DFT results

* potassium hexafluorocobaltate(III) in Fm-3m: GGA-PBEsol lattice constant a 8.726 Å, density 2.901 g/cm³, mean distance to the nearest neighbour 2.203 Å, shortest distance from Co to its first shell of neighbours 1.912 Å, longest distance from Co to its first shell of neighbours 1.912 Å; vs measured: a = 8.55 Å (cubic), density 3.11 g/cm³ (cubic)